First-principles data

| Crystal | Space group | System | Method | Remark | Result |
|---|---|---|---|---|---|
| monoclinic gallium(III) oxide | - | complex of Zr replacing Ga and C replacing O (Zr_Ga–C_O), charge -1, on the Ga site with 6 O at 1.94 to 2.08 Å and the O site with 4 Ga at 1.87 to 2.08 Å | r2SCAN | such values missed their lab check | initial-state O 1s core-level binding energy shift relative to the pristine crystal, averaged over 2 atoms at 3.2 Å from the defect center (lower value of 2 inequivalent site types at that distance) -0.54 eV; initial-state ΔEB(O 1s) w.r.t. perfect crystal (one atom at r = 3.2 Å from defect center, higher-valued of 2 site types at this r) -0.48 eV; mean initial-state O 1s binding energy shift of 2 atoms at 3.8 Å from the defect centre, relative to the pristine crystal -0.55 eV; initial-state chemical shift of the oxygen 1s binding energy for one atom 4.0 Å from the centre of the defect, referenced to the perfect lattice -0.56 eV |
| α-Al2O3 | R-3c | Y on Al's site next to a vacancy of Al, charge -3 | r2SCAN | such values missed their lab check | initial-state chemical shift of the oxygen 1s binding energy for one atom 1.1 Å from the centre of the defect, referenced to the perfect lattice -1.36 eV; initial-state chemical shift of the oxygen 1s binding energy for one atom 1.8 Å from the centre of the defect, referenced to the perfect lattice -1.19 eV; initial-state chemical shift of the oxygen 1s binding energy for one atom 2.0 Å from the centre of the defect, referenced to the perfect lattice -1.23 eV; initial-state chemical shift of the oxygen 1s binding energy for one atom 2.2 Å from the centre of the defect, referenced to the perfect lattice -1.14 eV; initial-state chemical shift of the oxygen 1s binding energy for one atom 2.4 Å from the centre of the defect, referenced to the perfect lattice -1.28 eV; initial-state chemical shift of the oxygen 1s binding energy for one atom 2.7 Å from the centre of the defect, referenced to the perfect lattice -1.08 eV |
| baddeleyite-type hafnia | - | complex of Ta replacing Hf and Si replacing Hf (Ta_Hf–Si_Hf), charge +1 | r2SCAN | such values missed their lab check | initial-state chemical shift of the oxygen 1s binding energy for one atom 2.8 Å from the centre of the defect, referenced to the perfect lattice 0.30 eV; initial-state chemical shift of the oxygen 1s binding energy for one atom 3.1 Å from the centre of the defect, referenced to the perfect lattice 0.43 eV; initial-state chemical shift of the oxygen 1s binding energy for one atom 3.3 Å from the centre of the defect, referenced to the perfect lattice -0.34 eV; initial-state chemical shift of the oxygen 1s binding energy for one atom 3.5 Å from the centre of the defect, referenced to the perfect lattice 0.74 eV; initial-state chemical shift of the oxygen 1s binding energy for one atom 3.6 Å from the centre of the defect, referenced to the perfect lattice 0.13 eV; initial-state chemical shift of the oxygen 1s binding energy for one atom 3.8 Å from the centre of the defect, referenced to the perfect lattice 0.46 eV |
| MgO | Fm-3m | Ga on Mg's site next to interstitial H, charge 0 | r2SCAN | such values missed their lab check | mean initial-state O 1s binding energy shift of 3 atoms at 2.2 Å from the defect centre, relative to the pristine crystal -0.90 eV; mean initial-state O 1s binding energy shift of 3 atoms at 2.4 Å from the defect centre, relative to the pristine crystal 0.98 eV; initial-state chemical shift of the oxygen 1s binding energy for one atom 3.1 Å from the centre of the defect, referenced to the perfect lattice 0.07 eV |
| m-zirconium dioxide | - | complex of Mg replacing Zr and Cl replacing O (Mg_Zr–Cl_O), charge +3, on the O site with 3 Zr at 2.05 to 2.16 Å | r2SCAN | such values missed their lab check | initial-state ΔEB(O 1s) w.r.t. perfect crystal (one atom at r = 4.1 Å from defect center, higher-valued of 2 site types at this r) 0.62 eV; initial-state chemical shift of the oxygen 1s binding energy for one atom 5.4 Å from the centre of the defect, referenced to the perfect lattice 0.77 eV |
| HfZrO4 | Pc | La on Hf's site next to La on Zr's site, polar orthorhombic phase, Hf and Zr in alternate (001) planes, charge 0 | r2SCAN | such values missed their lab check | initial-state chemical shift of the oxygen 1s binding energy for one atom 4.5 Å from the centre of the defect, referenced to the perfect lattice 0.07 eV; initial-state chemical shift of the oxygen 1s binding energy for one atom 5.1 Å from the centre of the defect, referenced to the perfect lattice 3.13 eV |